formula; symmetry; functional; result
AuPt2; Fmmm; MACE-MPA-0 (machine-learned potential); highest Gamma-point phonon wavenumber of the calculated cell 163.9 cm-1
TlBaSCl; R3m; rVV10; highest Gamma-point phonon wavenumber of the calculated cell 205.1 cm-1
gamma-germanium monotelluride; -; DFT-PBEsol; highest Gamma-point phonon wavenumber of the calculated cell 177.9 cm-1
AlSn2GeC3N; Pm; DFT-HSE06; "highest Gamma-point phonon wavenumber of the calculated cell 744.3 cm-1; ΔH_mix relative to AlSn3C3N (Pm) and AlGe3C3N (Pm) 3.515 meV/atom"
Mg3K2GeP4; C222; DFT-r2SCAN; highest Gamma-point phonon wavenumber of the calculated cell 383.9 cm-1
ZnAgCuSiTe4; I-4; SOGGA; highest Gamma-point phonon wavenumber of the calculated cell 344.2 cm-1
Co2RuZrC; P4/mmm; MACE-MPA-0 (machine-learned potential); highest Gamma-point phonon wavenumber of the calculated cell 620.9 cm-1
InCdCaNaBr6; R3; DFT-r2SCAN; "highest Gamma-point phonon wavenumber of the calculated cell 191.4 cm-1; ΔH_mix relative to NaCa2InBr6 (R3) and NaCd2InBr6 (R3) 4.476 meV/atom"
GaCuSeS; I212121; DFT-PBEsol; highest Gamma-point phonon wavenumber of the calculated cell 327.5 cm-1
TlScLi2S2Se2; P1; DFT-HSE06; "highest Gamma-point phonon wavenumber of the calculated cell 349.6 cm-1; ΔH_mix relative to LiTlSSe (Cc) and LiScSSe (Cc) 6.943 meV/atom"
PbSnAu2Ag2O4; C2; DFT-r2SCAN; "highest Gamma-point phonon wavenumber of the calculated cell 553.0 cm-1; ΔH_mix relative to AgAuPbO2 (C2/c) and AgAuSnO2 (C2/c) -3.977 meV/atom"
Te2SeSO8; Cm; MACE-MPA-0 (machine-learned potential); highest Gamma-point phonon wavenumber of the calculated cell 843.7 cm-1